Calculated properties

1. diffusion of the pair of substitutional Cu and a vacancy on Ni sites along the Σ5 (310)[001] symmetric tilt grain boundary in CsCl-type NiAl: RPBE (remark: not checked against measurements) energy change on moving the defect from bulk NiAl to the boundary (negative if energetically favourable) -0.47 eV
2. diffusion of the pair of substitutional Cu and a vacancy on Ni sites along the coincidence interface of NiAl(110) with Si-terminated 3C-SiC(111), 10:14 coincidence cell, rotation angle 10.9°, SiC strained by 1.4% and -0.6%: RPBE (remark: the same calculation in r2SCAN missed its lab check; an idealized interface) energy change on moving the defect from bulk NiAl to the boundary (negative if energetically favourable) -0.41 eV